Simulation summary

Calculations on an O atom (bonded to 2 Ga and 1 Zn; 3.99 Å from the defect) at interstitial H (charge -1; as a hydroxyl; nearest metals Ga at 2.3 Å, Ga at 2.5 Å, Ga at 2.5 Å, Ga at 2.6 Å and Ga at 2.7 Å) in amorphous 1:4:1 indium-gallium-zinc oxide with r2SCAN (remark: such values missed their lab check; a learned potential made the glass; it may ionize in a larger cell; metals trap two of the electrons, and in HSE06 such forms are almost never as stable as charge +1) yield a quadrupole coupling C_Q of ¹⁷O of 4.71 MHz and a field-gradient asymmetry η of 0.32. Calculations on an O atom (bonded to 3 Ga; 3.54 Å from the defect) at an O vacancy (charge 0; the missing O was bonded to 3 Ga; nearest metals Ga at 1.6 Å, Ga at 1.7 Å, Ga at 1.8 Å, Ga at 3.2 Å and Ga at 3.4 Å) in amorphous form of Ga2O3 with LAK on r²SCAN geometries (remark: such values missed their lab check; a learned potential made the glass) yield a quadrupole coupling C_Q of ¹⁷O of 5.47 MHz. Calculations on an O atom (bonded to 3 In and 1 Zn; 3.54 Å from the defect) at interstitial H (charge -1; as a hydroxyl; nearest metals Zn at 2.2 Å, Zn at 2.4 Å, Zn at 2.5 Å, In at 2.7 Å and In at 2.7 Å) in amorphous indium zinc oxide with an atomic In:Zn ratio of 1:2 with r2SCAN (remark: such values missed their lab check; a learned potential made the glass; metals trap two of the electrons, and in HSE06 such forms are almost never as stable as charge +1; includes a lasting rearrangement of the glass; the sign means little, as η is near 1) yield a quadrupole coupling C_Q of ¹⁷O of 1.85 MHz and a field-gradient asymmetry η of 0.99. With r2SCAN, we obtain for an O atom (bonded to 1 In and 2 Ga at 1.86 to 2.09 Å) in amorphous indium gallium oxide with an atomic In:Ga ratio of 1:5 (melt-quench model no. 4, without defects) (remark: such values missed their lab check; a learned potential made the glass) a quadrupole coupling C_Q of ¹⁷O of 5.14 MHz and a field-gradient asymmetry η of 0.08. Calculations on an O atom (bonded to 3 Ga; 3.07 Å from the defect) at an O vacancy (charge 0; the missing O was bonded to 3 Ga; nearest metals Ga at 1.5 Å, Ga at 1.6 Å, Ga at 2.2 Å, Ga at 3.1 Å and Zn at 3.5 Å) in amorphous Ga-Zn oxide (Ga:Zn = 5:1) with HSE06 on r²SCAN geometries (remark: such values missed their lab check; a learned potential made the glass) yield a quadrupole coupling C_Q of ¹⁷O of 5.16 MHz. Calculations on an O atom (bonded to 3 In; 2.83 Å from the defect) at interstitial H (charge -1; as a hydroxyl; nearest metals Zn at 2.5 Å, Zn at 2.7 Å, In at 2.8 Å, In at 2.8 Å and In at 2.9 Å) in amorphous indium zinc oxide with an atomic In:Zn ratio of 5:1 with r2SCAN (remark: such values missed their lab check; a learned potential made the glass; it may ionize in a larger cell; metals trap two of the electrons, and in HSE06 such forms are almost never as stable as charge +1) yield a quadrupole coupling C_Q of ¹⁷O of 4.88 MHz and a field-gradient asymmetry η of 0.13. Calculations on an O atom (bonded to 2 In and 1 Ga; to 2 In, 1 Ga and 1 Zn without the defect; 1.78 Å from the defect) at interstitial H (charge -1; as a hydroxyl; nearest metals Zn at 2.4 Å, Ga at 2.6 Å, In at 2.7 Å, In at 2.8 Å and Ga at 3.0 Å) in amorphous 2:3:1 indium-gallium-zinc oxide with HSE06 on r²SCAN geometries (remark: such values missed their lab check; a learned potential made the glass; it may ionize in a larger cell; metals trap two of the electrons, and in HSE06 such forms are almost never as stable as charge +1) yield a quadrupole coupling C_Q of ¹⁷O of 4.19 MHz. Calculations on an O atom (bonded to 3 In and 1 Zn; to 4 In without the defect; 2.74 Å from the defect) at an O vacancy holding one H (charge -1; as H on metal; the missing O was bonded to 2 In and 1 Zn; nearest metals In at 1.4 Å, In at 2.0 Å, Zn at 3.1 Å, Zn at 3.2 Å and In at 3.7 Å) in amorphous indium zinc oxide with an atomic In:Zn ratio of 2:1 with LAK on r²SCAN geometries (remark: such values missed their lab check; a learned potential made the glass; metals trap two of the electrons, and in HSE06 such forms are almost never as stable as charge +1; includes a lasting rearrangement of the glass; the sign means little, as η is near 1) yield a quadrupole coupling C_Q of ¹⁷O of -1.49 MHz. Calculations on an O atom (neighbours Ga at 1.86 Å (which has 5 O), In at 2.19 Å (6 O), In at 2.23 Å (4 O), In at 2.24 Å (6 O); 3.26 Å from the defect) at an O vacancy holding one H (charge -1; as H on metal; the missing O was bonded to 4 In; nearest metals In at 2.0 Å, In at 2.3 Å, In at 2.3 Å, In at 2.3 Å and In at 3.6 Å) in amorphous indium gallium oxide with an atomic In:Ga ratio of 3:1 with HSE06 on r²SCAN geometries (remark: such values missed their lab check; a learned potential made the glass; it may ionize in a larger cell; metals trap two of the electrons, and in HSE06 such forms are almost never as stable as charge +1; the sign means little, as η is near 1) yield a quadrupole coupling C_Q of ¹⁷O of 2.78 MHz and a field-gradient asymmetry η of 0.96. With LAK on r²SCAN geometries, we obtain for an O atom (bonded to 2 Ga and 1 Zn; 3.51 Å from the defect) at interstitial H (charge -1; as a hydroxyl; nearest metals Zn at 2.4 Å, Zn at 2.5 Å, Ga at 2.6 Å, Ga at 2.8 Å and Zn at 3.0 Å) in amorphous gallium zinc oxide with an atomic Ga:Zn ratio of 1:1 (remark: such values missed their lab check; a learned potential made the glass; metals trap two of the electrons; includes a lasting rearrangement of the glass) a quadrupole coupling C_Q of ¹⁷O of -4.76 MHz. Calculations on an O atom (bonded to 2 Ga and 1 Zn at 1.83 to 1.96 Å) in amorphous gallium zinc oxide with an atomic Ga:Zn ratio of 1:2 (melt-quench model no. 4, without defects) with HSE06 on r²SCAN geometries (remark: such values missed their lab check; a learned potential made the glass) yield a quadrupole coupling C_Q of ¹⁷O of 5.78 MHz. Calculations on an O atom (bonded to 2 In and 1 Ga; 2.11 Å from the defect) at an O vacancy (charge +2; the missing O was bonded to 1 In and 2 Ga; nearest metals In at 2.1 Å, Ga at 2.2 Å, Ga at 2.4 Å, Ga at 3.0 Å and Ga at 3.7 Å) in amorphous indium gallium oxide with an atomic In:Ga ratio of 1:2 with LAK on r²SCAN geometries (remark: such values missed their lab check; a learned potential made the glass; includes a lasting rearrangement of the glass) yield a quadrupole coupling C_Q of ¹⁷O of 5.14 MHz.